Calculated properties

When hexagonal Cu2NiSn2 [P-6m2] is calculated with DFT-r2SCAN, the ρ_calc is 8.670 g/cm3, the nearest-neighbor distance averaged over all atoms is 2.506 Å, the lattice constant a is 4.291 Å, the cell parameter along the c axis is 5.082 Å and the ⟨d⟩ from the Ni site to its 11 NNs is 2.660 Å. We ran DFT-HSE06 on tetragonal Pd2PtTi [P4/mmm] (remark: doubtful: the average over energy may be far from the value at the Fermi level itself, and can even change the other way) and found that its density of electronic states g(E) within roughly 0.2 eV on either side of the Fermi level is 0.178 states/eV per atom and its mean Fermi velocity ⟨vF⟩ is 4.840 10⁵ m/s. When trigonal As2Ru3 [P-3m1] (on the lattice of Ru3P2) is calculated with DFT-HSE06 (remark: without LO-TO splitting), the maximum zone-center phonon frequency (no LO-TO splitting) is 375 1/cm. We ran DFT (LDA) on cubic iron disilicide [Fm-3m] (+1.2% biaxial strain in the (001) plane) and found that its density of electronic states g(E) within roughly 0.2 eV on either side of the Fermi level is 0.843 states/eV per atom, its mean Fermi velocity ⟨vF⟩ is 4.152 10⁵ m/s, its energy relative to the unstrained structure is 1.562 meV/atom and its average of the two in-plane principal stresses (tension taken as positive) is 1.873 GPa. When Hg3Zn2Se5 [R3m] is calculated with DFT-HSE06, the theoretical lowest direct band-gap energy E_dir is 0.382 eV. We ran DFT-PBEsol on rhombohedral GaIn4N4Sb [R3m] and found that its formation energy from the elements is 0.01 eV per atom. We ran LDA+SOC on MgZnSSe [P-4m2] (+2% biaxial strain in the (001) plane) and found that its theoretical bandgap is 1.74 eV. When MnNi5 [Cmmm] is calculated with MEAM (force field) (remark: without LO-TO splitting), the maximum zone-center phonon frequency (no LO-TO splitting) is 317 1/cm.